transition-state theory on HSE06-D3(BJ)//r2SCAN+rVV10 run on amorphous SiO2 with 4.1 OH/nm², reaction Mo(PhEt)2 → Mo(PhEt)* + PhEt (Mo(PhEt)2 = bis(ethylbenzene)molybdenum), 1.45 nm² surface unit cell, gas-phase pressure of 10 Pa (remark: r2SCAN+rVV10 missed its lab check on sticking probabilities; a lower path may exist; from a constrained structure, not a true saddle; one patch of a glass that a learned potential made; the slab has a lower form; with estimated vibrations) finished: lg(k/s⁻¹) for the reaction starting from the adsorbed state, 250 °C = -11.2